{"formula": "YSc2InN4", "sg": "P2/m", "xc": "PBEsol", "remark": "doubtful", "total (electronic + ionic) dielectric constant": 52.8}
{"formula": "B1 MgS", "xc": "LDA", "total (electronic + ionic) dielectric constant": 14.0, "experiment": "static permittivity = 11 (rock salt)"}
{"formula": "AlN", "case": "+1.5% [11-20] uniaxial strain", "xc": "PBEsol", "total (electronic + ionic) dielectric constant": 8.7, "experiment": "unstrained AlN (P63mc): static permittivity = 9.1 (zero frequency)"}
{"formula": "Y2ScGaN4", "sg": "Cm", "xc": "PBEsol", "remark": "doubtful", "total (electronic + ionic) dielectric constant": 60.8}
{"formula": "LiBiO3", "sg": "R-3", "xc": "PBEsol", "total (electronic + ionic) dielectric constant": 14.2}
{"formula": "BiScO3", "sg": "R3m", "case": "at 5 gigapascals", "xc": "r²SCAN", "total (electronic + ionic) dielectric constant": 16.6}
{"formula": "CuAlTi2O6", "sg": "R3", "case": "(0001) biaxial strain, ε = -1.2%", "xc": "r²SCAN", "remark": "doubtful", "total (electronic + ionic) dielectric constant": 24.9}
{"formula": "InBN2", "sg": "P3m1", "xc": "PBE", "remark": "doubtful", "total (electronic + ionic) dielectric constant": 43.0}
{"formula": "CdZnS2", "sg": "P-4m2", "case": "+1% uniaxial strain along [110]", "xc": "LDA", "total (electronic + ionic) dielectric constant": 9.4}
{"formula": "SnSi2GeO8", "sg": "P1", "xc": "PBEsol", "total (electronic + ionic) dielectric constant": 5.3}
{"formula": "Sc2InN3", "sg": "Immm", "xc": "PBE", "total (electronic + ionic) dielectric constant": 49.1}
{"formula": "CuCNTe", "sg": "R3m", "xc": "PBEsol", "total (electronic + ionic) dielectric constant": 6.1}
{"formula": "zinc-blende CdS", "sg": "F-43m", "xc": "PBEsol", "remark": "doubtful", "total (electronic + ionic) dielectric constant": 9.9, "experiment": "CdS (P63mc): static permittivity = 9.4"}
{"formula": "antifluorite Rb2Se", "sg": "Fm-3m", "case": "+2.4% biaxial strain in the (110) plane", "xc": "PBE", "total (electronic + ionic) dielectric constant": 6.8}
{"formula": "matlockite (PbFCl)", "sg": "P4/nmm", "xc": "PBEsol", "total (electronic + ionic) dielectric constant": 37.1}
{"formula": "GaScO3", "sg": "P3m1", "xc": "PBEsol", "total (electronic + ionic) dielectric constant": 25.0}
{"formula": "alpha-NaAlO2", "sg": "R-3m", "case": "(0001) biaxial strain, ε = -1.2%", "xc": "PBE", "total (electronic + ionic) dielectric constant": 8.3}
{"formula": "BaMg2P2", "sg": "P-3m1", "xc": "PBEsol", "total (electronic + ionic) dielectric constant": 16.0}
{"formula": "Cu2InGaO4", "sg": "P-3m1", "xc": "PBEsol", "remark": "doubtful", "total (electronic + ionic) dielectric constant": 10.2}
{"formula": "MgTiO3", "sg": "R-3", "case": "with the lattice vectors of MgSnO3", "xc": "r²SCAN", "total (electronic + ionic) dielectric constant": 25.1, "experiment": "unstrained MgTiO3 (R-3): static permittivity = 16 (ceramic, at 1 MHz)"}
{"formula": "CaFCl", "sg": "P4/nmm", "xc": "LDA", "total (electronic + ionic) dielectric constant": 9.4}
{"formula": "scheelite-type ThGeO4", "case": "(001) biaxial strain, ε = -1.5%", "xc": "r²SCAN", "total (electronic + ionic) dielectric constant": 18.9}
{"formula": "La2YLuO6", "sg": "P3m1", "xc": "PBEsol", "total (electronic + ionic) dielectric constant": 21.6}
{"formula": "Al2S3", "sg": "R-3c", "case": "(0001) biaxial strain, ε = -3%", "xc": "PBE", "total (electronic + ionic) dielectric constant": 14.7}
{"formula": "ScInN2", "sg": "Cmmm", "xc": "PBEsol", "remark": "doubtful", "total (electronic + ionic) dielectric constant": 45.3}
{"formula": "HfSnO4", "sg": "Cmmm", "case": "uniaxial strain ∥ [100]: +3%, transverse dimensions constant", "xc": "PBE", "total (electronic + ionic) dielectric constant": 20.4}
{"formula": "Na4Br3Cl", "sg": "Pm-3m", "case": "at 2 gigapascals", "xc": "PBEsol", "total (electronic + ionic) dielectric constant": 5.8}
{"formula": "W3S5Se", "sg": "Cm", "case": "(001) biaxial strain, ε = +1%", "xc": "PBE+D3(BJ)", "remark": "doubtful", "total (electronic + ionic) dielectric constant": 12.2}
{"formula": "LuNaSSe", "sg": "I41md", "xc": "PBE", "total (electronic + ionic) dielectric constant": 22.4}
{"formula": "LaH2F", "sg": "P6/mmm", "xc": "r²SCAN", "total (electronic + ionic) dielectric constant": 13.2}
{"formula": "fluorite-type SiO2", "xc": "LDA", "total (electronic + ionic) dielectric constant": 33.0, "experiment": "SiO2 (amorphous, fused silica): static permittivity = 4 (DC)"}
{"formula": "hexagonal ZnSe", "xc": "PBE", "remark": "doubtful", "total (electronic + ionic) dielectric constant": 10.5, "experiment": "ZnSe (cubic): static permittivity = 9.12 (same clamped and unclamped)"}